Simulation summary

Within r2SCAN, BaHSi2B2O8F (P1) is found to have an E_f of -2.72 eV atom⁻¹. Within LDA, CsRbMo3Tc3Sb3Se3 (P21/m) is found to have an E_f of -0.43 eV atom⁻¹. Within r2SCAN, NH4Cd2ClF4 (Pmmn) is found to have an E_f of -1.56 eV atom⁻¹. Within r2SCAN, BiFeCl4 (C2/m) is found to have an E_f of -0.99 eV atom⁻¹. Within r2SCAN+rVV10, the titanium cadmium boride Ti2Cd2B3 (R-3m) is found to have an E_f of -0.74 eV atom⁻¹. Within r2SCAN+rVV10, In2Te2Se (Imm2) is found to have an E_f of -0.49 eV atom⁻¹. KBa3SbTe2 (Cc) was studied in r2SCAN+rVV10, where its E_f equals -1.63 eV atom⁻¹. Within r2SCAN, InSbO4 (I41md) is found to have an E_f of -1.68 eV atom⁻¹.